crystal  space group  case  functional  remark  ΔEf [eV per atom]  experimental value
Hf1 O4 Si1  P3̄m1  -  RPBE  -  -2.8  Hf1 O4 Si1 (hafnon (zircon structure), I41/amd): formation enthalpy -2050.6 kJ/mol (298 K, drop solution calorimetry)
Ag2 Bi1 S4 Sb1  C2/m  -  DFT (PBE)  doubtful: it includes the strain energy of another functional's geometry  -0.2  -
Pb4 Se3 Sn2 Te3  Cm  -  DFT (PBE)  -  -0.5  -
palladium tantalum niobium selenide (PdTaNbSe₆)  -  ultrathin sheet  DFT (PBEsol)  doubtful: it includes the strain energy of another functional's geometry  -0.6  -
titanium niobium nitride (TiNbN₂)  Pmm2  -  DFT (PBEsol)  -  -1.5  -
cesium indium selenide (CsIn₄Se₃)  P4/mmm  -  RPBE  doubtful: it includes the strain energy of another functional's geometry  -0.3  -
nickel aluminum silicide (Ni₄AlSi)  P6̄m2  -  DFT (PBE)  -  -0.5  -
vanadium platinum telluride (VPtTe₄)  P2/m  -  DFT (PBE)  doubtful: it includes the strain energy of another functional's geometry  -0.3  -
In-Sn compound InSn₅  F222  -  DFT (PBE)  -  0.0  -
Al3Ga2P4As  R3m  -  PBE+D3(BJ)  doubtful: it includes the strain energy of another functional's geometry  -0.5  -
gallium indium oxide (GaInO₃)  C2/m  -  optB86b-vdW  doubtful: it includes the strain energy of another functional's geometry  -1.8  -
scandium aluminum yttrium nitride (Sc₂AlY₃N₆)  P2/m  -  WC  doubtful: it includes the strain energy of another functional's geometry  -1.7  -
sodium cobalt oxide (Na₂Co₂O₃)  P2₁/c  -  PBE+U  -  -1.4  -
tungsten molybdenum sulfide (WMoS₄)  P6̄m2  -  DFT (PBE)  doubtful: it includes the strain energy of another functional's geometry  -0.9  -
Sr2ScBiO6  C2/c  -  DFT (PBEsol)  -  -2.5  -
Eu3 Ge6 Si2 Sr1  C2  -  PBE+U  -  -0.4  -